LAK gives the O vacancy in TiN(001)/m-HfO2(010)/TiN(001) (2.0 Å from the terminating plane of the electrode at interface 1, local bonding 3 Hf + 1 Ti, density per area 9.4×10¹³ cm⁻²) (remark: one site in one model; not checked against measurements) a ΔE_f at the gate-electrode Fermi level, O2 molecules as reference of 5.52 eV, an E_scav of this O onto an interior N site of the electrode, that N pushed towards or into the interface (negative = favourable) of 5.78 eV, a ΔE_scav for O from this site into a N vacancy already present in the electrode (< 0 favourable) of 1.08 eV and a ΔE for O transfer from this site to the nearest interface (negative = exothermic) of -1.02 eV.